Computed values

Compound, Symmetry, System, Theory, Remark, Result
InGaZnO4, P2/m, "zinc–nitrogen complex (Zn(Ga)–N(O)), Ga and Zn ordered in rows, charge +1, spin 1/2, on the O site with 2 Ga and 2 Zn at a mean 1.99 Å, about Cs symmetry, nucleus: Zn with 4 O at 1.98 to 2.20 Å and 1 N at 2.20 Å, 2.2 Å from the atom with the most spin, mean of 2 alike", DD-PBE0 on HSE06 geometries, this charge is never the stable one, quadrupole coupling eQVzz/h of ⁶⁷Zn 20.5 MHz; net spin on the atom (in its Voronoi cell) 0.030 electrons
"methylated a-SiO2 representing SiOCH, with surface densities of 2.8 nm⁻² for Si-CH3 and 1.4 nm⁻² for OH", -, "tris(acetylacetonato)ruthenium adsorbed on a full inhibitor layer of bis(dimethylamino)dimethylsilane (bound by SiMe2(NMe2)2 + H* → SiC4H12N* + C2H7N; 0.7 per nm²), slab cell with a surface area of 1.45 nm²", r²SCAN+rVV10, crowded by its periodic images; one patch of a glass that a learned potential made; the slab may have a lower form, shortest distance from the molecule's O to the surface's H 2.37 Å; height of the precursor's Ru above the undisturbed layer's top heavy atom 0.8 Å; net Bader charge of the adsorbed molecule 0.00 e
gaseous Mg(OMe)2, -, name: dimethoxomagnesium, binary-encounter-Bethe (BEB) theory on Hartree-Fock orbitals with an ωB97M-V threshold, not checked against measurements, "electron-impact ionization rate coefficient (Maxwellian electrons, kT = 2 eV) 3.4e-16 m³/s; electron-impact ionization rate coefficient (Maxwellian electrons, kT = 3 eV) 2.5e-15 m³/s; electron-impact ionization rate coefficient (Maxwellian electrons, kT = 5 eV) 1.6e-14 m³/s; electron-impact ionization rate coefficient (Maxwellian electrons, kT = 10 eV) 8e-14 m³/s"
ZrSiO4 in the amorphous state, -, "reaction Si-O + H2O → Si-OH + H-O of one molecule with one Si-O bond, at one 1.67 Å bond picked as typical, with the attacked Si bonded to 4 O, and the leaving O to 1 Si and 2 Zr at angles of 126° and 129° to the bond, with the molecule beside it, before it reacts", r²SCAN+rVV10, a learned potential made the glass; other bonds change too, distance from the attacked Si to the leaving O 1.63 Å; distance from the attacked Si to the molecule's O 3.22 Å; distance from the molecule's O to the transferred H 1.00 Å; distance from the leaving O to the transferred H 4.15 Å
reaction Co(EtCp)2(g) + 2 Al(CH3)2Cl(g) + 11/2 H2(g) → CoAl(s) + Al(CH3)Cl2(g) + 7 C2H4(g) + 2 CH3(g) + CH4(g), -, -, RPBE//rev-vdW-DF2, "this method missed its lab check, putting depositions too far uphill", electronic reaction energy 2.12 eV; reaction free energy with each gas at 1 bar (200 °C) 0.16 eV; reaction free energy with each gas at 1 bar (300 °C) -0.34 eV; reaction free energy with each gas at 1 bar (400 °C) -0.81 eV
SnTa3S6, P63/mcm, r2SCAN structure, PBEsol + Boltzmann transport with a constant relaxation time, the same calculation in r2SCAN missed its lab check on Hall coefficients for a constant mean free path; so anisotropic that a polycrystal's value can lie far from the mean, ordinary weak-field Hall coefficient at 295 K (negative if electron-like) (field along a) 7.01 ×10⁻¹⁰ m³/C; ordinary weak-field Hall coefficient at 295 K (negative if electron-like) (field along c) 14.3 ×10⁻¹⁰ m³/C; ordinary weak-field Hall coefficient at 295 K (negative if electron-like) (averaged over directions) 9.45 ×10⁻¹⁰ m³/C
dissociative electron attachment to gas-phase Mo(O)HCl yielding Mo(O)H⁻ + Cl, -, -, B2GP-PLYP-D3(BJ)//ωB97X-D3(BJ), not checked against measurements; a ground state's spin is unsure, thermochemical threshold energy at 0 K 3.66 eV
clean W(110) surface, -, "reaction [S]* + Ru(EtCp)2 → EtCp* + [S]Ru(EtCp)* (Ru(EtCp)2 = bis(ethylcyclopentadienyl)ruthenium) at a full inhibitor layer of butanethiol (bound by BuSH → C4H9* + S* + ½ H2; 2.7 per nm²), slab cell with a surface area of 1.48 nm²", r²SCAN+rVV10, not checked against measurements; an unconfirmed saddle, transition-state energy (relative to the separated reactants) 2.38 eV; activation barrier (from the adsorbed state) 3.31 eV
amorphous In-Ga-Zn oxide (In:Ga:Zn = 3:2:1), -, "O atom (bonded to 3 In; 2.92 Å from the defect) at an O vacancy (charge +2; the missing O was bonded to 2 In, 1 Ga and 1 Zn; nearest metals Zn at 2.5 Å, In at 2.8 Å, Ga at 2.8 Å, In at 3.3 Å and In at 3.5 Å)", LAK on r²SCAN geometries, such values missed their lab check; a learned potential made the glass; includes a lasting rearrangement of the glass, quadrupole coupling C_Q of ¹⁷O 4.65 MHz
m-HfO2, -, "rhenium-for-hafnium substitution, lowest formation energy configuration for each q", DFT-HSE06, the supercell may bias an open shell's anisotropy; not checked against measurements, "slope of the formation energy with tensile biaxial strain in the (001) plane (charge +1, Fermi level at the valence band top) 109 meV/%; slope of the formation energy with tensile strain under uniaxial stress along [100] (charge +1, Fermi level at the valence band top) 56 meV/%"
reaction between adsorbed Ir(acac)3 and one O adatom that leaves Ir(CH3C(O)CC(CH3)O)(acac)2 and OH bound to Ir(111), -, acac: acetylacetonate, harmonic transition-state theory on optB88-vdW//rev-vdW-DF2, "the same calculation in rev-vdW-DF2 missed its lab check on barriers; the barrier may be far too high, as the path may not begin at the reactant's lowest pose", "log10 of the forward rate constant in s⁻¹ (200 °C, per site at unit coverages) 0.1; log10 of the forward rate constant in s⁻¹ (300 °C, per site at unit coverages) 2.5; log10 of the forward rate constant in s⁻¹ (400 °C, per site at unit coverages) 4.2; log10 of the backward rate constant in s⁻¹ (300 °C, per site at unit coverages) -3.5"
4H-SiC, -, "phosphorus–carbon complex (P(Si)–C(Si)), 4H polytype, charge +1, C1 symmetry, local vibrational mode: the 6th highest of 7, mostly of atoms other than the defect's C and P, in a phonon gap", DFT-r2SCAN, "its lab check passed, but had no case like this", harmonic wavenumber 688 cm-1; harmonic wavenumber (¹³C in place of ¹²C at the defect's C) 685 cm-1; harmonic wavenumber (¹³C in place of ¹²C at a C 1.68 Å from the defect's C) 676 cm-1